Computed values

When alpha-stannous sulfide [No. 62] (-2.4% biaxial strain in the (100) plane) is calculated with rVV10, the longest Sn bond length in the first coordination shell is 2.697 Å and the out-of-plane strain ε⊥ for the (100) orientation is 1.508 %.